* triclinic K2AuHF6 in P-1, No. 2: DFT (r2SCAN) valence-band separation Ev1 − Ev2 0.03 eV